Calculated properties

Within DFT-PBEsol, a (331)-oriented fluorite-type nickel disilicide surface (no spin) is found to have an E_vac − EF of 4.8 eV. In experiments on NiSi2 (Fm-3m), the work function is 5.03 eV.